Computed values

At the PBEsol level, Ga2Co3Fe3C (P4mm) (biaxially strained by +1% in the (001) plane, cell otherwise fixed) shows a net moment of 0.81 μB/atom.

According to PET-MAD-S 1.6+D3(BJ) (machine-learned potential), SnMgO2 (P21/m) (+3.6% [001]/[010] shear strain) has an energy relative to the unstrained cell of 4.184 meV/atom and a shear stress of 2.325 GPa.

At the PBEsol level, Sn5SiGe6 (P3m1) (+3% equibiaxial strain in (11-20)) (remark: doubtful) shows an energy relative to the unstrained cell of 15.44 meV/atom.

According to PBE+D3(BJ), ZrSnS3Se (P3m1) (+1.5% uniaxial strain along [1-100], other dimensions held) has a mean distance to the nearest neighbour of 2.593 Å, a shortest distance from S to its first shell of neighbours of 2.553 Å and a longest distance from S to its first shell of neighbours of 2.607 Å.

At the HSE06@PBE level, P-AuBr (-1.5% uniaxial deformation along [100]) shows a calculated band gap of 2.35 eV.

At the rVV10 level, GeSnS3Se (P3m1) (remark: without LO-TO splitting) shows a top optical phonon of 333 cm-1.

At the AM05 level, Zn3MgSe2Te2 (P3m1) (+1.6% equibiaxial strain in (0001)) shows a calculated band gap of 0.83 eV.

At the PET-OMat-S (machine-learned potential) level, RuNiPtSi6 (Imm2) (remark: without LO-TO splitting) shows a top optical phonon of 377 cm-1.